Simulation summary

| compound | space group | system | method | remark | result |
|---|---|---|---|---|---|
| RuCo<sub>8</sub>Zn<sub>7</sub>Sb<sub>8</sub> | Fm-3m | - | DFT (PBE) | - | highest spin moment of any atom 0.000 Bohr magnetons |
| KCr3O8 | C2/m | +1% uniaxial strain along [001] | DFT-LDA | - | highest spin moment of any atom 1.708 Bohr magnetons |
| Zr<sub>3</sub>VC<sub>4</sub> | Pm-3m | cell parameters taken from Zr<sub>3</sub>TaC<sub>4</sub> | DFT (PBEsol) | - | highest spin moment of any atom 0.000 Bohr magnetons; isotropic Poisson ratio (VRH) 0.201; v<sub>L</sub> (polycrystal) 8.216 km s⁻¹; transverse elastic wave velocity in the polycrystal 5.027 km s⁻¹; Debye temperature (elastic) 717.4 K |
| Bi<sub>2</sub>FeAlO<sub>6</sub> | C2/m | - | LDA+U | doubtful | highest spin moment of any atom 4.153 Bohr magnetons |